DFT results

AsMg2Ni4P3 (Amm2, no. 38) (+1.8% shear, axes [100] and [001]) was studied in DFT-r2SCAN, where its mean distance to the nearest neighbour equals 2.357 Å, its shortest distance from As to its first shell of neighbours equals 2.317 Å and its longest distance from As to its first shell of neighbours equals 2.362 Å.
Ag2BO4Sc (I-4, no. 82) (+1.2% shear, axes [100] and [001]) was studied in DFT-r2SCAN, where its mean distance to the nearest neighbour equals 1.767 Å, its shortest distance from B to its first shell of neighbours equals 1.483 Å and its longest distance from B to its first shell of neighbours equals 1.483 Å.
CaLa2Zn (P4/mmm, no. 123) ((100) biaxial strain, ε∥ = +1.6%, ε⊥ = 0) was studied in DFT-r2SCAN, where its mean distance to the nearest neighbour equals 3.377 Å, its shortest distance from Zn to its first shell of neighbours equals 3.213 Å and its longest distance from Zn to its first shell of neighbours equals 3.213 Å.
Bi2S6Sr (P-31m, no. 162) (+2% axial strain along [1-100] at fixed cross-section) was studied in DFT-r2SCAN, where its mean distance to the nearest neighbour equals 2.675 Å, its shortest distance from S to its first shell of neighbours equals 2.626 Å and its longest distance from S to its first shell of neighbours equals 2.640 Å.